Calculated properties

## monoclinic hafnium(IV) oxide (P21/c), As_Hf defect, charge state -1, free-carrier scattering neglected, directionally averaged
PBEsol (partly with r²SCAN force constants) + T-matrix and Boltzmann transport results
remark: the same calculation in r2SCAN missed its lab check on dopants that give free carriers; the defect's scattering is probably a little low; the host's anharmonic force constants fit less well than usual
threshold defect concentration (lowering the lattice thermal conductivity at 300 K by 10%): 1.1e+20 cm⁻³

## bare Cu(111), inhibitor layer of FC6H4NH2 (bound by FC6H4NH2 → C6H5NF* + ½ H2), 1.48 nm² cell, 0.7 molecules per nm²
r²SCAN+rVV10 results
mean length of the N-Cu bonds to the surface: 2.00 Å
mean length of the C-Cu bonds to the surface: 2.37 Å
mean Bader charge of a molecule's largest adsorbed fragment: -0.46 e
change in the cell's dipole moment from the uninhibited surface (positive if its positive end points outward): 0.43 e Å